With PBEsol, we obtain for the (110) monoclinic NiFeP₄ surface [P2/m, No. 10] (5.0 Å film) (remark: doubtful) a density of states within about 0.2 eV of the Fermi level of 0.415 states/eV per atom.

Calculations on the (001) B1 manganese(II) oxide surface (13.0 Å film) with vdW-DF-C09 (remark: not the ground state) yield a density of states within about 0.2 eV of the Fermi level of 0.506 states/eV per atom, a spin polarisation near the Fermi level of 30.85 % and a largest spin moment on one atom of 4.406 μB.